Simulation summary

Crystal  System  Method  Remark  Result
amorphous Si3N4 surface with 4.3 NH2 nm⁻² and 4.3 NH nm⁻²  reaction [C2H5S2]* + Ru(tmm)(CO)3 → [C2H5S2]Ru(tmm)(CO)2* + CO (Ru(tmm)(CO)3 = tricarbonyl(trimethylenemethane)ruthenium) at a full inhibitor layer of 1,2-ethanedithiol (bound by ethanedithiol + NH2* → C2H5S2* + NH3; 3.4 per nm²), 1.16 nm² supercell  r2SCAN+rVV10  not checked against measurements; its edge-sharing tetrahedra may be unusually reactive; one patch of a glass that a learned potential made; the reference layer relaxed to a lower form; the slab has a lower form  reaction energy to the adsorbed products, relative to the separated reactants 0.21 eV; reaction energy including product desorption, relative to the separated reactants 0.43 eV
a-HfO2 with an OH site density of 6.7 sites/nm²  reaction HfCl4 → HfCl3* + Cl* at a full inhibitor layer of imidazole (bound by imidazole + OH* → C3H3N2* + H2O; 3.3 per nm²), 1.19 nm² supercell  ωB97M-V//r2SCAN+rVV10  not checked against measurements; one patch of a glass that a learned potential made  reaction energy to the adsorbed products, relative to the separated reactants -2.16 eV